Calculated properties

The reaction C3H9Si* → CH3* + C2H6Si* at a full inhibitor layer of (dimethylamino)trimethylsilane (bound by SiMe3(NMe2) → SiC3H9* + C2H6N*; 1.1 per nm²) on ruthenium (0001) surface with an ordered (2×2) oxygen adlayer in hcp hollows at 1/4 monolayer coverage (1.76 nm² periodic slab model) was studied in transition-state theory on optB88-vdW//r2SCAN+rVV10 (remark: r2SCAN+rVV10 missed its lab check on layers' densities and losses; faster ways of decomposing weren't searched; the product can fall back, so it assumes a further step that takes 1 s; the products may lie far above their lowest places; with estimated vibrations), where its log10 of the net turnover frequency in s⁻¹ at 150 °C, neglecting competing reactions equals -12.2, its log10 of the net turnover frequency in s⁻¹ at 250 °C, neglecting competing reactions equals -10.0, its log10 of the net turnover frequency in s⁻¹ at 350 °C, neglecting competing reactions equals -8.5 and its log10 of the net turnover frequency in s⁻¹ at 450 °C, neglecting competing reactions equals -7.4.